According to HSE06, orthorhombic NaAgMoO4 [Imma] has a calculated band-gap energy of 3.8 eV. According to r2SCAN+rVV10, LuAg3Sb2S6 [R3] has a formation enthalpy of -0.6 eV atom⁻¹. According to r2SCAN+rVV10, hexagonal SnH6C2P2O6 [P6_3] has a sliding energy barrier of 0.11 meV/Å^2 and a barrier height for layer gliding (at the higher-barrier gap where there are two) of 0.11 meV/Å^2. At the r2SCAN level, monoclinic Sr12GdBi10Cu12ScS36 [Pm] (remark: the magnetic order is undecided) shows a highest magnetic moment on any atom of 6.96 μB, a magnetization of 0.05 T and a lowest energy among non-FM spin configurations, referenced to FM of 0.0 meV per magnetic atom. At the r2SCAN level, monoclinic PdTi39N40 [Cm] shows a volumetric mass density of 5.51 g/cm3, a cohesive energy Ec of 6.60 eV atom⁻¹ and a DOS at the Fermi level of 0.40 per eV per atom. According to the study of a defect (r2SCAN, against HSE06's band edges, with one trapped carrier's self-interaction removed), the Rb_Sr defect in rhombohedral BaSr3Te2Se2 [R-3m] has a mid-gap defect formation energy in the most favourable chemical-potential limit of 0.31 eV. According to r2SCAN+rVV10, cubic LiCa4B3N6 [Im-3m] has a magnetic moment of 0.0 μB per atom. At the r2SCAN+rVV10 level, the rhombohedral MoIn26P26Cl (10-14) surface [R3m] shows a specific surface energy of 0.8 J/m2.